Computed values

r2SCAN+rVV10 run on Cu3VSeS3 (R3m) finished: mass density = 4.43 g/cm3, decomposition energy ΔEd (compound minus competing phases) = -1 meV/atom, cohesive energy = 4.32 eV atom⁻¹
HSE06 with spin-orbit coupling where it matters, at 300 K run on ZnGa2SnP4 (I-42m, No. 121) finished: conduction-band DOS effective mass from HSE06 = 0.99 m_e
phonons alone in PBEsol, with the spins held in order, at 300 K run on MgCo2 (P63/mmc, No. 194) finished: phonon-limited electron mean free path at 300 K = 20.8 nm, ρph(300 K) = 11.45 μΩ cm
r2SCAN+U run on Pr4Cu4O11 (P2/m, No. 10) finished: V/N = 11.9 A^3/atom
r2SCAN+U run on copper monoxide (P42/mmc, No. 131) finished: mass density = 6.11 g/cm3, decomposition energy ΔEd (compound minus competing phases) = 9 meV/atom [expt.: CuO (tenorite, C2/c): density 6.4 g/cm³]
r²SCAN run on Dy2PbN (P63/mmc, No. 194) finished: ρ(300 K) = 26.3 μΩ cm
r²SCAN run on CuRe2O6 (Immm) finished: minimum plasma frequency over polarization directions = 2.63 eV, plasma frequency anisotropy ωp,mid/ωp,max along the principal axes = 0.46, integrated solar absorptance A_sol of an optically flat surface = 42 %, luminous transmittance in daylight (10 nm film) = 64 %, plasmonic FOM (−Re ε/Im ε) at 633 nm = 1.04, 633 nm reflectivity = 59 %
r²SCAN run on KTlRe2O8 (P21, No. 4) finished: formation enthalpy = -1.83 eV atom⁻¹
r2SCAN+rVV10 run on Bi2SnTe4 (0001) surface (R-3m, No. 166) finished: surface energy = 0.14 J/m^2
PBEsol+DMFT at 600 K with no U on the anions run on PrFeO4 (P21/c, No. 14), double counting: following, bands: pbesol, kelvin: 600, wavelength: 633 (remark: 4f levels left out) finished: paramagnetic gap from the DMFT optics calculation = 0.3 eV, reflectance at a wavelength of 633 nm from dynamical mean-field theory = 30 %, optical absorption coefficient α at λ = 633 nm (DMFT) = 19.3 per μm, threshold energy hν for an absorption coefficient of 5 per μm (insulator, DMFT) = 0.9 eV, fraction of incident solar energy absorbed by the 200 nm insulating layer in DMFT = 87 %
Boltzmann equation in the hybrid HSE06 run on CdInPS (Pmn21, No. 31), temperature: 300 finished: directionally averaged HSE06 κL at 300 K = 17.3 W/m·K, lowest directional lattice thermal conductivity at 300 K from the Boltzmann transport equation with HSE06 = 15.00 W/m·K, κph anisotropy ratio (max/min, 300 K, HSE06-BTE) = 1.27, average phonon linewidth-to-frequency ratio at 300 K from the Boltzmann transport equation with HSE06 = 0.59 %, relative weight of the Wigner coherence term in κ_lat at 300 K (BTE with the HSE06 hybrid functional) = 0.22 %
r2SCAN+rVV10 run on ordered BeTe0.8S0.2 (I-4m2, No. 119) finished: formation enthalpy = -0.56 eV atom⁻¹
Meep, on r2SCAN run on Hf2TaPt6 (Cmcm, No. 63) finished: WGP transmittance at 365 nm = 58 %
TASK run on Mg2Cd2InAsSe4 (R3m, No. 160) finished: TASK-calculated energy separation between the lowest direct gap and the fundamental gap = 0.00 eV
r²SCAN run on Cu2ZnO2 (I4/mmm, No. 139) finished: mode-averaged longitudinal polar-optical phonon energy = 51 meV, high-frequency dielectric constant ε∞ used in the polaron model = 3.90, zero-frequency permittivity ε(0) used in polaron modelling = 5.0
HSE06 run on BiNb3SbTe5 (Fmm2) finished: calculated energy gap = 1.03 eV
r²SCAN run on NbMoSi2N5 (P3m1) finished: formation enthalpy = -0.98 eV atom⁻¹
r²SCAN run on Ni3CuSi4 (Pm) finished: formation enthalpy = -0.30 eV atom⁻¹
r²SCAN run on PdCdAs (116) surface (I4/mmm, No. 139) finished: surface energy = 0.78 J/m^2
Boltzmann equation in PET-MAD, on a structure that the potential relaxed and DFT didn't run on trimagnesium diantimonide (I-42d, No. 122), temperature: 300 finished: mean lattice thermal conductivity κL at 300 K (BTE, machine learning potential) = 3.14 W/m·K, κL along the highest-κL direction (BTE, MLIP, 300 K) = 3.29 W/m·K, lattice thermal conductivity along the least conductive direction at 300 K (BTE, machine-learned potential) = 2.84 W/m·K, ratio of maximum to minimum directional lattice thermal conductivity at 300 K from the Boltzmann transport equation with a machine learning interatomic potential = 1.16, direction-averaged LTC in the isotopically pure limit at 300 K (MLP-based phonon BTE) = 3.18 W/m·K, average fractional linewidth Γ/ω at T = 300 K from the phonon BTE with an ML potential = 1.63 % [expt.: Mg3Sb2 (P-3m1): thermal conductivity 1.4 W/(m K) (300 K)]
r²SCAN run on Tl12CuIn13Se26 (R3, No. 146) finished: shear modulus G = 17 GPa, Young's modulus E = 46 GPa
r²SCAN run on KZn2Sb2 (I4/mmm, No. 139) finished: compression modulus = 28 GPa
r²SCAN run on La3CrS6 (Pnnm, No. 58) finished: shear modulus G = 39 GPa, Young's modulus E = 101 GPa
HSE06+D3 run on potassium metazirconate (Cmc21, No. 36) finished: total magnetic moment per atom = 0.00 Bohr magnetons per atom